Within r²SCAN+rVV10, the etch step (*O)2SiF2 + HCOOH(g) → (*O)SiF2(OCHO) + *OH (HCOOH breaking the Si-O back bond; once the site has reacted with 1 HF) on a-SiO$_2$ (4.1 OH/nm²) (at the Si that starts bonded to F at 1.57, F at 1.58, O at 1.60 and O at 1.61 Å, whose 1.61 Å bond breaks, 1.45 nm² cell) (remark: one patch of a glass that a learned potential made; one site of one small amorphous model; the surface is metastable, as it has a lower form) is found to have a highest occupied level of the slab relative to the vacuum level before reaction of -8.03 eV, a lowest unoccupied level of the slab relative to the vacuum level before reaction of -1.70 eV and a change Δp in the outward component of the cell's electric dipole moment from the starting surface to the activated complex of -0.06 e Å. Within r²SCAN+rVV10, the etch step (*Si)3Si• + NF3(g) → (*Si)3SiF + NF2(g) (the dangling bond taking F from NF3) on H-terminated Si(111) (one H per surface Si atom) (1.15 nm² cell) (remark: its k-points omit Γ, so the gap may be too wide) is found to have a highest occupied level of the slab relative to the vacuum level before reaction of -5.06 eV, a lowest unoccupied level of the slab relative to the vacuum level before reaction of -3.96 eV and a highest occupied energy level of the slab relative to vacuum after the reaction step and removal of any gaseous product of -5.25 eV. Within r²SCAN+rVV10, the etch step PF3(g) → F (on 1 Zr) + PF2 (on 1 O and 2 Zr) (PF3 breaking its P-F bond) on bare monoclinic ZrO2(-111) (1.33 nm² cell) is found to have a highest occupied level of the slab relative to the vacuum level before reaction of -6.88 eV, a lowest unoccupied level of the slab relative to the vacuum level before reaction of -2.72 eV and an outward dipole moment of the cell with the products adsorbed, relative to the unreacted surface of -0.15 e Å. Within r²SCAN+rVV10, a full inhibitor layer of ethanol (bound by EtOH + OH* → C2H5O* + H2O) on Cu$_2$O(100) with bridging OH at an areal density of 5.6/nm², standing in for copper's native oxide (1.43 nm² cell, 5.6 molecules per nm²) is found to have a HOMO level of the slab relative to vacuum of -3.66 eV and an energy of the slab's lowest empty electronic level with the vacuum level at zero of -2.52 eV.